Computed values

With TM, we obtain for Pb2NiSr [Cmcm] (remark: doubtful: it includes the strain energy of another functional's geometry) a formation energy of -0.23 eV atom⁻¹.
With MACE-MPA-0 (machine-learned potential), we obtain for MoGe2 (molybdenum digermanide) [Pnma] a formation energy of -0.13 eV atom⁻¹.
Calculations on ZrHf3C2Te2 [P3m1] with PBEsol yield a formation energy of -0.95 eV atom⁻¹.
Calculations on CuK5As2 [R-3m] with PBEsol yield a formation energy of -0.32 eV atom⁻¹.
With r2SCAN, we obtain for RhPt4CrP [P4/mmm] a formation energy of -0.38 eV atom⁻¹.
Calculations on Zn3SbI3 [Pm] with LDA (remark: doubtful: it includes the strain energy of another functional's geometry) yield a formation energy of -0.52 eV atom⁻¹.
Calculations on SnHf2Se4Te2 [C2/m] with HSE06+D3(BJ) (remark: doubtful: it includes the strain energy of another functional's geometry) yield a formation energy of -0.93 eV atom⁻¹.
Calculations on PtCo4Fe [F-43m] with TM yield a formation energy of 0.02 eV atom⁻¹.
Calculations on BeCu2GeS4 [I-4] with PET-OMat-S (machine-learned potential) yield a formation energy of -0.52 eV atom⁻¹.
Calculations on LuMg3Te4 [Cmmm] with HSE06 (remark: doubtful: it includes the strain energy of another functional's geometry) yield a formation energy of -1.02 eV atom⁻¹.
With MACE-MPA-0+D3(BJ) (machine-learned potential), we obtain for TaBiSr2O6 [C2/m] a formation energy of -2.78 eV atom⁻¹.
With HSE06, we obtain for HgZn2Te3 [P1] a formation energy of -0.35 eV atom⁻¹.
Calculations on K2Sb2TeSe3 [P1] with SCAN (remark: doubtful: it includes the strain energy of another functional's geometry) yield a formation energy of -0.71 eV atom⁻¹.
Calculations on Cd2BaK2Se4 [C2/m] with WC (remark: doubtful: it includes the strain energy of another functional's geometry) yield a formation energy of -1.12 eV atom⁻¹.
With MACE-MPA-0 (machine-learned potential), we obtain for Ti3ZrSe6Te2 [P3m1] (remark: doubtful: it includes the strain energy of another functional's geometry) a formation energy of -1.07 eV atom⁻¹.
Calculations on Zr2NiRu [Pmc21] with MACE-MPA-0 (machine-learned potential) yield a formation energy of -0.45 eV atom⁻¹.
With r2SCAN, we obtain for CaMg5ZnCu [C2/c] a formation energy of -0.07 eV atom⁻¹.
Calculations on CH4N2Te [P2_1/c] with rVV10 yield a formation energy of -0.09 eV atom⁻¹.
With rev-vdW-DF2, we obtain for IrCuCl6 [C2/m] a formation energy of -0.57 eV atom⁻¹.
With LDA, we obtain for Co8Ge [I4/mmm] (remark: doubtful: it includes the strain energy of another functional's geometry) a formation energy of -0.06 eV atom⁻¹.
With TM, we obtain for CdIn2GeSb4 [I-42m] (remark: doubtful: it includes the strain energy of another functional's geometry) a formation energy of 0.05 eV atom⁻¹.
Calculations on Co4V3TaSi4 [Pm] with r2SCAN yield a formation energy of -0.58 eV atom⁻¹.
With r2SCAN, we obtain for Sn3Ag2Ni2 [Amm2] a formation energy of 0.18 eV atom⁻¹.
With PBEsol, we obtain for WCr6Si [Pm-3] a formation energy of -0.05 eV atom⁻¹.